First-principles data

polar orthorhombic (Pca21) ZrO2 with Ba on 3.12% of the cation sites and compensating vacancies on 1.56% of the O sites, (001) film with ε_xx = ε_yy = -1% in the film plane, one quasirandom Zr31BaO63 supercell, monodomain, index 1 for the long axis, index 3 for the polarization direction relative to fluorite by PBEsol (remark: not checked against measurements) -> piezoelectric charge constant d33,f of a clamped film, perpendicular to the film plane -3.56 pm/V
β-ZrF4 (100) surface, reaction Zr* + F* + HCOOH(g) → Zr(HCOO)* + HF(g) at a top Zr atom (originally bonded to 6 F), surface unit cell of 1.54 nm² by RPBE//r2SCAN+rVV10 (remark: not checked against measurements) -> reaction energy ΔE for taking up the ligand 0.30 eV
NF3 adsorbed on Si(100)-(2×1), with one OH and one H on each dimer, and every OH on the same side of the row, coverage 0.85 per nm², reacted: split into N (on Si) and 3 × F (on Si), 3 F-N bonds opened by rev-vdW-DF2//r2SCAN+rVV10 (remark: not checked against measurements; other products may be lower) -> ΔE_ads, reactive, from the gas phase (exothermic < 0) -9.83 eV
EtSH adsorbed on fluorinated monoclinic ZrO2(-111), with 18.0 F per nm², not dissociated, surface concentration 0.75E14 cm-2 by HSE06-D3//r2SCAN+rVV10 (remark: not checked against measurements; the surface is metastable, as it has a lower form; a bond of the surface opens) -> adsorption energy (negative if bound) -1.05 eV